DFT results

| Compound | Space group | Case | Method | Result |
|---|---|---|---|---|
| Sr2Ca2Mg | I4/mmm | (110) surface, 11.7 Å film | r²SCAN | mean nearest-neighbour distance 3.587 Å; slab thickness between the outermost nuclei 9.074 Å; shortest nearest-neighbor distance 3.464 Å |
| hexagonal Bi2Si3O9 | No. 176 | Ir-on-Bi substitution, 1/4 substitution | DD-r2SCANH | calculated largest eigenvalue gap in the neighborhood of the Fermi level 5.005 eV; calculated energy of the lowest unoccupied state relative to the highest occupied state 5.005 eV |
| Mg3Y3Au2Al | P-62m | neutral Al-on-Au antisite, 27-atom cell | WC | density of states within about 0.4 eV of the Fermi energy 0.630 states/eV per atom |
| orthorhombic Li3ClI2 | No. 44 | Se-on-I substitution, 1/10 substitution | r2SCAN+D3(BJ)-ATM | total spin magnetic moment of the cell 1 Bohr magnetons; maximum spin magnetic moment on a single atom 0.545 Bohr magnetons |